ullmannite (nickel antimony sulfide), DFT-r2SCAN optimised crystal structure by HSE06 → ⟨vF⟩ 4.66 ×10⁵ m/s